Simulation summary

| crystal | symmetry | system | functional | surface energy [J/m2] |
|---|---|---|---|---|
| monoclinic TaS3 | - | (10-1)-oriented surface | r²SCAN+rVV10 | 0.20 |
| AlGaSi2C2N2 | Pm | (011)-oriented surface | r²SCAN | 2.46 |
| Ti3C | R-3m | (10-17)-oriented surface | r²SCAN | 2.12 |
| Sn2Cs2O3 | R-3m | (01-15)-oriented surface | r²SCAN | 0.36 |